DFT results

When delta′-NbN (P63/mmc) is calculated with DFT-PBE (remark: doubtful: it includes the strain energy of another functional's geometry), the ΔH_f is -1.11 eV atom⁻¹. Measurements on NbN (phase not stated) find a formation enthalpy of -59 kcal/mol (298 K).

When Si5C4Ge (R3m) is calculated with DFT (LDA), the ΔH_f is 0.00 eV atom⁻¹.

We ran DFT (LDA) on Ge1 S1 Sb2 Te3 (R3m) and found that its ΔH_f is -0.13 eV atom⁻¹.

When Hf3 N8 Si3 (Pm) is calculated with PET-MAD-S 1.6 (machine-learned potential), the ΔH_f is -1.36 eV atom⁻¹.